Computed values

At the DFT-r2SCAN level, an O atom (bonded to 2 In, 1 Ga and 1 Zn; to 2 In and 1 Ga without the defect; 2.85 Å from the defect) at interstitial H (charge -1; as a hydroxyl; nearest metals In at 2.4 Å, Zn at 2.5 Å, Ga at 2.6 Å, Zn at 2.9 Å and In at 3.0 Å) in amorphous InGaZnO4 (remark: such values missed their lab check; a learned potential made the glass; the structure isn't a minimum in HSE06; it may ionize in a larger cell; metals trap two of the electrons, and in HSE06 such forms are almost never as stable as charge +1) shows a nuclear quadrupole coupling constant C_Q of ¹⁷O of 3.95 MHz and a η (EFG) of 0.23.